| crystal | symmetry | case | method | remark | result |
|---|---|---|---|---|---|
| In2NP | No. 156 | sulfur dopant on a phosphorus site (site 1 of 2), 1 in 8 | r²SCAN | - | substitutional energy -1.04 eV |
| K2PtCl6-type K2TiCl6 | - | (111) face, 22.5 Å film | SevenNet-l3i5 (machine-learned potential) | - | γ_surf 0.04 J m-2 |
| Sr2CuGa | No. 160 | - | r²SCAN | - | density of electronic states g(E) within roughly 0.4 eV on either side of the Fermi level 0.749 states/eV per atom |
| β-B2O3 | Cmc21 | (010) surface, 6.9 Å film | r²SCAN | - | CBM depth below vacuum 0.97 eV |
| BaCu | No. 166 | (11-20) face, 4.4 Å film | SG4 | - | density of electronic states g(E) within roughly 0.2 eV on either side of the Fermi level 0.592 states/eV per atom |
| Hf3Au4 | I4/mmm | - | GGA-PBEsol | - | density of electronic states g(E) within roughly 0.4 eV on either side of the Fermi level 0.455 states/eV per atom |
| InGeTe | No. 166 | free-standing 2D crystal, 2 layers | HSE12 | - | theoretical band-gap energy 0.60 eV |
| Ba4Sr5Ir | No. 139 | neutral barium monovacancy, 30-atom cell, from the pure elements | OFR2 | doubtful: it includes the strain energy of another functional's geometry | defect formation energy 1.03 eV |